Computed values

compound	symmetry	case	functional	remark	result	expt.
Ba2Ca2Mg3Cd	Cmm2	2 + 2 superlattice	HSE06	-	computed band gap 0.00 eV	-
BaSrCoGe	Pm, #6	1:1 superlattice	HSE06	-	computed band gap 0.00 eV	-
InSn	P-3m1, #164	4:4 superlattice	HSE06	-	computed band gap 0.00 eV	InSn (phase not stated): band gap 0 eV (a metal, no gap)
TaNbPd	P4/nbm	2 + 2 superlattice	GGA-PBEsol	-	density of states within about 0.4 eV of the Fermi energy 0.926 states/eV per atom	-
CdGeN2	I-42d	-	TM	doubtful	direction-averaged hole mass mh (harmonic mean) 0.271 m0	-
rock-salt GaTe	Fm-3m	-	MN15-L	-	density of states within about 0.4 eV of the Fermi energy 0.397 states/eV per atom	-
BaNiS3	P63/mmc, #194	-	HSE06	-	V/N 21.7 Å³/atom	-
Pb3SnTe4	C2/m, #12	-	HSE06	-	crystal density 7.650 g cm⁻³; average distance from each atom to its closest neighbor 3.213 Å; length of lattice vector a 15.19 Å; unit-cell parameter b 4.576 Å; cell length c 7.933 Å; angle between the a and c axes of the conventional cell 100.1 deg	-
Hf2NiCu3Ga2	P3m1	-	OFR2	-	density of states within about 0.4 eV of the Fermi energy 0.441 states/eV per atom	-
BaMg2Pt	Cmcm, #63	-	OFR2	-	computed band gap 0.00 eV	-
Fe2RuRhPt2	P4mm	1 + 1 superlattice	v2-sregTM	not the ground state	density of states within about 0.4 eV of the Fermi energy 1.073 states/eV per atom; spin polarization near the Fermi level 3.35 %; largest local magnetic moment (spin contribution) 2.856 μB	-
Ti6AlSn	P-3m1, #164	2:2 superlattice	GGA-PBEsol	-	density of states within about 0.4 eV of the Fermi energy 1.095 states/eV per atom	-